{"compound": "MnLiCsTe2", "space_group": "I-4m2, no. 119", "system": "+1.6% biaxial strain in the (001) plane", "method": "SevenNet-0 (machine-learned potential)", "remark": "not the ground state", "energy relative to the unstrained cell [meV/atom]": 1.548, "mean in-plane stress, positive in tension [GPa]": 0.447}